crystal & space group & functional & mean atomic volume [A^3/atom] \\
\hline
La4Pt3O10 & I4/mmm & PBEsol & 13.6 \\
In$_{2}$NSb & P3m1, trigonal & r²SCAN & 23.2 \\